CH(ads) on C-precovered Rh(111) with an C areal density of 4.0 × 10^14 cm⁻², 1.01 nm² cell; rev-vdW-DF2; shortest bond from adsorbate C to surface Rh 1.94 Å; C-H bond length within the adsorbate 1.10 Å